We ran DFT-r2SCAN on Vac(Co)× (next to 4 Ga and 4 Zn) in tetragonal Co₄ZnGa₃ (P4/mmm, tetragonal) (32-atom cell) and found that its density of states within about 0.4 eV of the Fermi energy is 0.449 states/eV per atom.

When a neutral Ga vacancy in Sc3ZnGa2 (P4/mmm) (24-atom cell) is calculated with DFT (LDA), the density of states within about 0.4 eV of the Fermi energy is 0.721 states/eV per atom.

When a neutral Mo vacancy in WMo2CrN4 (P-6m2) (32-atom cell) is calculated with BEEF-vdW, the density of states within about 0.4 eV of the Fermi energy is 0.538 states/eV per atom.

When a neutral Mn vacancy in MgMn2Te4 (I41/amd) (28-atom cell) is calculated with DFT-PBEsol, the density of states within about 0.4 eV of the Fermi energy is 0.550 states/eV per atom, the spin polarization P close to the Fermi level is 35.84 %, the net spin magnetisation per cell is 24.95 μ_B and the maximum local spin moment is 3.936 μ_B.